Computed values

compound & symmetry & functional & magnetic moment [μB per atom] \\
\hline
Zr$_4$MgC$_4$O & I4/m, No. 87 & DFT (r2SCAN) & 0.00 \\
Sc3Mg10N2 & R-3m & DFT (r2SCAN) & 0.00 \\
ScYTe$_2$Se$_2$ & C2/c, No. 15 & DFT (r2SCAN) & 0.00 \\
PdZr$_2$Hf & P4mm, No. 99 & DFT (r2SCAN) & 0.00 \\
Al$_2$Fe$_2$SiTe$_2$ & C2/m, No. 12 & DFT (r2SCAN) & 0.00 \\
ZrSc$_2$N$_3$ & I4/mmm, No. 139 & DFT (r2SCAN) & 0.00 \\
TaHfAgSrO$_6$ & P2$_1$, No. 4 & DFT (r2SCAN) & 0.00 \\
SnCo$_2$Zr$_2$Te & R3m, No. 160 & r2SCAN+rVV10 & 0.00 \\